{"formula": "Si3C", "case": "(11-20) film, thickness ≈ 8 Å, Ge substituted for the outermost Si", "xc": "DFT-PBE", "density of states within about 0.2 eV of the Fermi energy [states/eV per atom]": 0.268}
{"formula": "Ta2N", "sg": "P-3m1", "xc": "DFT-PBE", "density of states within about 0.2 eV of the Fermi energy [states/eV per atom]": 0.388, "Fermi-surface average of v_F [10⁵ m/s]": 6.488}
{"formula": "(1 0 0) RuMoN2 surface", "sg": "Pnnm", "case": "slab thickness = 7.4 Å", "xc": "DFT-PBE", "density of states within about 0.2 eV of the Fermi energy [states/eV per atom]": 0.549}
{"formula": "4H-Cu", "sg": "P63/mmc", "xc": "MS2", "density of states within about 0.2 eV of the Fermi energy [states/eV per atom]": 0.317, "Fermi-surface average of v_F [10⁵ m/s]": 9.680}